Crystal; Case; Functional; Remark; log₁₀ rate constant (s⁻¹) at 200 °C; log₁₀ rate constant (s⁻¹) at 300 °C; log₁₀ rate constant (s⁻¹) at 400 °C
inward F transport at the CsCl-type RuSi(110) surface terminated by both Ru and Si; 1.4 × 10¹⁴ F atoms/cm², migration from the most favorable site no deeper than 2.15 Å to the most favorable one 2.15–4.3 Å deep; rev-vdW-DF2 + harmonic transition-state theory; "not checked against measurements; the shallow and deep sites lie at nearly one depth; a host atom moved far off its site; metastable, as a structure with a displaced host atom lies lower; rough, as the saddle is mainly a motion of other atoms"; 12.4; 12.5; 12.6
inward diffusion of H at the Si/Ti-terminated TiSi(210) surface; axes b < c < a, the most weakly bound atom of an adsorbed layer of 10.3 H atoms/nm² (10 per cell), with the others left on the surface, from its most stable site up to 2.15 Å deep to that 2.15 to 4.3 Å deep, no tunneling; BEEF-vdW + harmonic transition-state theory on rescaled rev-vdW-DF2 geometries and vibrations; "not checked against measurements; the saddle leads to a state with another adatom moved"; 3.6; 5.3; 6.5
inward diffusion of B at the Mo(111) surface; 1.9 B atoms/nm², from its most stable site on the surface to that up to 2.15 Å deep; BEEF-vdW + harmonic transition-state theory on rescaled rev-vdW-DF2 geometries and vibrations; "not checked against measurements; a whole plane shifted sideways, so it may depend on the slab's size"; -12.7; -8.4; -5.4
inward diffusion of F at the Ru(0001) surface; the most weakly bound atom of an adsorbed layer of 5.2 F atoms/nm² (3 per cell), with the others left on the surface, from its most stable site on the surface to that 2.15 to 4.3 Å deep; r²SCAN+rVV10 + harmonic transition-state theory on rescaled rev-vdW-DF2 geometries and vibrations; "not checked against measurements; the saddle leads to a state with a displaced host atom; the saddle leads to a state with another adatom moved"; -73.0; -58.2; -47.9
outward diffusion of B at the Al-terminated NiAl(100) surface; 1.5 B atoms/nm², from its most stable site up to 2.15 Å deep to that on the surface; rev-vdW-DF2 + harmonic transition-state theory; "not checked against measurements; a host atom moved far off its site; metastable, as a structure with a displaced host atom lies lower; the saddle leads to a state with a displaced host atom"; 9.2; 9.9; 10.3